RuWCN (Amm2) / PBEsol+DMFT / calculated E_gap 0.00 eV
Nb-Pt compound Nb2Pt3 (I4/mmm), keeping the Hf2Pt3 lattice / PBEsol / calculated E_gap 0.00 eV
TiSn3Te7S (Pm) / HSE12 / calculated E_gap 0.00 eV
Cs-Cu-Ag compound Cs4Cu3Ag (Pmm2), biaxial ε_∥ = -1%, (001) plane / PBEsol / calculated E_gap 0.00 eV
cadmium zinc oxide Cd2Zn5O7 (R3m) / HISS / calculated E_gap 2.06 eV
TmSc2O4I (P4/mmm) / HSE06 (remark: doubtful) / calculated E_gap 2.62 eV
zirconium molybdenum nitride ZrMoN (P4/nmm), under 16 GPa pressure / PBEsol / calculated E_gap 0.00 eV
TiVSeTe3 (P3m1) / HISS / calculated E_gap 0.00 eV